Computed values

At the PBEsol level, O_{C} in diamond (C) (defect charge of +2) (remark: from a small supercell, whose images affect the defect strongly) shows a distance from O to C (the 4 nearest C) of 1.66 Å and a stretching force constant between O and C (the 4 nearest C) of -5.8 eV/Å².